Computed values

We ran DFT-r2SCAN on an O atom (bonded to 2 In, 1 Ga and 1 Zn at 1.92 to 2.27 Å) in amorphous 1:4:1 indium-gallium-zinc oxide (quenched sample no. 7, free of defects) (remark: such values missed their lab check; a learned potential made the glass) and found that its oxygen-17 quadrupolar coupling C_Q is -3.61 MHz and its asymmetry η_Q of the quadrupole coupling tensor is 0.69.